DFT (LDA) run on AgCuScNaCl6 in R3, no. 146 (remark: doubtful: it includes the strain energy of another functional's geometry) finished: energy of mixing from NaScAg2Cl6 and NaScCu2Cl6 in the R3 structure = 3.561 meV/atom